hydroxylated monoclinic HfO2(-111), with 2.3 terminal OH and 2.3 bridging OH per nm², C atom (in C8H19HfO3; bonded to O and 3 C; one of 2 alike) of the adsorbed product of the step O-Hf(OtBu)3* + H2O → O-Hf(OH)(OtBu)2* + tBuOH (earlier: Hf(OtBu)4 binds at O-H and loses OtBu as tBuOH), coverage 0.76 per nm²; r2SCAN+rVV10 (remark: the product may have lower forms); bond length C-O 1.42 Å; bond length C-C 1.53 Å; height above the adsorbate-free surface's top heavy atom 3.7 Å